DFT results

compound, symmetry, system, functional, remark, Voronoi atomic spin population ρ [electrons]
Si, -, "substitutional S impurity next to a single vacancy, charge -1, spin 1/2, about Cs symmetry, nucleus: Si with 4 Si at 2.36 Å, 4.09 Å from the atom with the most spin, mean of 2 alike", r2SCAN on HSE06 geometries, sensitive to the k-mesh, 0.017
monoclinic HfO₂, -, "F substitutional on O next to a N substitutional on O, charge +1, spin 1/2, on the O site with 3 Hf at a mean 2.08 Å and the O site with 3 Hf at a mean 2.08 Å, about C1 symmetry, nucleus: Hf with 6 O at 2.04 to 2.23 Å and 1 N at 2.12 Å, 2.12 Å from the atom with the most spin", PBEsol on HSE06 geometries, this charge is never the stable one, -0.003
4H-SiC, P63mc, "Si on C's site next to a vacancy of C, 4H polytype, charge -1, spin 1/2, on the quasi-cubic site of C and the quasi-cubic site of C, about C1 symmetry, nucleus: Si with 3 C at 1.90 to 1.96 Å, 2.89 Å from the atom with the most spin", PBEsol on HSE06 geometries, -, 0.161